Simulation summary

According to r²SCAN, intermetallic PdAu6Sn (P-6m2) has a mean interband ε″ (800–2500 nm) of 52. At the r²SCAN level, rhodium germanide (RhGe) (P2_1/c) shows a mean interband ε″ (800–2500 nm) of 31. According to r²SCAN, MgZr3P4 (P2/c) has a mean interband ε″ (800–2500 nm) of 21. At the r²SCAN level, iron iridium silicide (Fe5IrSi2) (P-4m2) shows a mean interband ε″ (800–2500 nm) of 24.